Calculated properties

Q: What does r2SCAN+U give for CsNiO2 (C2/c, monoclinic)?
A: The magnetic moment is 0.00 μ_B/atom.

Task: estimate the hybrid DFT (HSE06) result for Cu3S2Tl (P63/mmc, hexagonal).
Answer: theoretical bandgap energy 2.23 eV

Task: estimate the rev-vdW-DF2 result for NSr2 (R-3m, rhombohedral).
Answer: magnetic moment 0.00 μ_B/atom

Q: What does HSEsol give for Ca3SeS2 (I4/mmm)?
A: The formation energy per atom is -2.32 eV/atom.